Simulation summary

We ran LAK on r²SCAN geometries on an O atom (bonded to 1 In, 2 Ga and 1 Zn; 2.65 Å from the defect) at interstitial H (charge -1; as H on metal; nearest metals Zn at 1.7 Å, Zn at 1.7 Å, Zn at 2.4 Å, Zn at 2.5 Å and Zn at 3.0 Å) in amorphous InGaZnO4 (cooled at 270 K/ps) (remark: such values missed their lab check; a learned potential made the glass; usually not the lowest form at this charge) and found that its ¹⁷O QCC (C_Q) is -2.27 MHz.

We ran r²SCAN-D4//ωB97X-D3(BJ) on gaseous pyridine and found that its IE_ad is 8.82 eV.

We ran LAK + defect scattering theory on Ar on Au's site in Au in Fm-3m and found that its residual resistivity per atomic percent in the dilute limit is 4.67 μΩ cm per at.%.

We ran PBEsol ΔSCF on HSE06 geometries on a Si atom (bonded to 1 N at 1.83 Å and 3 Si at 2.36 to 2.45 Å; bonded to the added N; 1.9 Å into the Si from the interface) at a Si dangling bond (backed by three Si, a model of the Pb1 centre) with N in place of the Si (charge 0; 1.2 Å into the Si from the interface) in a stack of Si(001)–SiO2 interface (remark: atoms' shifts narrowly missed their lab check; one small model of the interface; the frozen core made Si's shifts 12% too large in test molecules) and found that its Si 2p core-level shift (CLS) referenced to the same atom in the defect-free cell is 0.86 eV, its initial-state Si 2p binding energy shift relative to the same atom in the defect-free structure is 0.83 eV and its final-state relaxation contribution to the Si 2p BE shift vs. the same atom with no defect is 0.03 eV.